First-principles data

With r²SCAN, we obtain for Y2Pd3PtAl4 (space group P-4m2, no. 115) a stiffness coefficient c11 of 139 GPa, a stiffness coefficient c12 of 95.2 GPa, a stiffness coefficient c13 of 116 GPa, a stiffness coefficient c33 of 145 GPa, a stiffness coefficient c44 of 41.0 GPa and a stiffness coefficient c66 of 15.1 GPa.
With r²SCAN, we obtain for MnCoPt2 (space group P4/mmm, no. 123) a distance between the nearest cobalt and platinum atoms of 2.68 Å and a distance between the nearest manganese and platinum atoms of 2.68 Å.